DFT results

1. Ba3ScSb3 (Cmce): DD-r2SCANH with spin-orbit coupling DD-r²SCANH Eg(min. direct) − Eg(fundamental) 0.00 eV
2. Zn2OH(OH) (Pmn21): r2SCAN meta-GGA G 18 GPa, Young's modulus E 49 GPa
3. Na15CuSi16O16N16 (P1): r2SCAN meta-GGA V/N 11.5 Å³ per atom
4. CsNi3Ge2Si2 (R-3m), spin-unpolarized: r2SCAN+rVV10 density 5.69 g/cm^3, cohesion energy 4.43 eV atom⁻¹, total DOS at the Fermi energy 0.328 per eV per atom
5. Li2MgF4 (Fd-3m): r2SCAN+rVV10 density 2.74 g/cm^3, cohesion energy 4.63 eV atom⁻¹
6. Ca2Sc3RuSn2 (P4/mmm): r2SCAN meta-GGA G 37 GPa, Young's modulus E 91 GPa
7. NaBiNiTeO6 (R3): HSE06 hybrid DFT largest atom-resolved magnetic moment 1.72 Bohr magnetons, μ_0M_s 0.00 T, energy of the lowest non-ferromagnetic order relative to the ferromagnetic state -8 meV per magnetic atom
8. SrLa5ZnW2O13Cl5 (P-1): r2SCAN+rVV10 incompressibility 95 GPa